Calculated properties

RbCu4TeS2 (P4/mmm) was studied in r2SCAN, where its E<sub>compound</sub> − E<sub>competing</sub> phases equals -10 meV atom⁻¹. monoclinic RbSCN (Cm, #8) was studied in r2SCAN+rVV10, where its E<sub>compound</sub> − E<sub>competing</sub> phases equals 48 meV atom⁻¹. rhombohedral Re<sub>4</sub>Tc (R-3m, #166) was studied in r2SCAN, where its E<sub>compound</sub> − E<sub>competing</sub> phases equals 8 meV atom⁻¹ and its total DOS at the Fermi energy equals 0.85 per eV per atom. tetragonal LiPd<sub>2</sub>CuH (P4/mmm, #123) was studied in r2SCAN, where its E<sub>compound</sub> − E<sub>competing</sub> phases equals 25 meV atom⁻¹ and its total DOS at the Fermi energy equals 0.24 per eV per atom.